At the HSE12s level, the (110) surface of Fe₅CoNi₄ (P4/mmm) (5.2 Å film) shows a work function of 4.17 eV.
At the DFT (r2SCAN) level, the (110) surface of LaScPd₂ (P4/mmm) (9.5 Å film) shows a work function of 2.90 eV.
According to hybrid DFT (HSE06), the (100) surface of Ir2CuO6 (P42/mnm) (8.9 Å film) has a work function of 7.21 eV.
At the DFT (r2SCAN) level, the (101̄0) surface of Y₂HfN₃ (P3̄m1) (8.6 Å film) shows a work function of 3.37 eV.
At the HISS level, the (001) surface of BaAgSn (P213) (14.5 Å film) shows a work function of 3.32 eV.
At the DFT (LDA) level, the (100) surface of CaGa4 (I4/mmm) (13.0 Å film) shows a work function of 4.08 eV.
According to optPBE-vdW, a film, in (110) orientation, of MnAl₄ (about 9 Å thick ({210} on the underlying cubic axes), with In for the outermost Al) has a work function of 4.51 eV.
At the DFT (r2SCAN) level, a film, in (110) orientation, of SrCaAuAg (about 8 Å thick, with Cu for the outermost Ag) shows a work function of 2.59 eV.
At the DFT (PBEsol) level, the (001) surface of NbV₂Ga₂ (C2/m) (14.5 Å film) shows a work function of 3.60 eV.
At the DFT (PBEsol) level, the (101̄0) surface of UHg₂ (P6/mmm) (4.4 Å film) shows a work function of 4.38 eV.
According to DFT (r2SCAN), the (110) surface of PtAu₃ (Pmmm) (9.3 Å film) has a work function of 5.41 eV.
According to hybrid DFT (HSE06), the (112̄0) surface of CoNiCu₂ (P3m1) (7.4 Å film) (remark: doubtful) has a work function of 4.20 eV.
According to hybrid DFT (HSE06), a film, in (101̄0) orientation, of Ba₂YS₃ (about 14 Å thick (on the ordered crystal's own axes), with Pb for the outermost Ba) has a work function of 3.73 eV.
According to DFT (r2SCAN), the (101̄0) surface of NbAu₂ (P6/mmm) (4.0 Å film) has a work function of 5.33 eV.
According to DFT (r2SCAN), the (10-10) surface of Hf3RhPd2Al3 (P-62m) (18.6 Å film) has a work function of 3.97 eV.
At the hybrid DFT (HSE06) level, the (101) surface of MgY8S4 (I4/m) (11.0 Å film) shows a work function of 3.07 eV.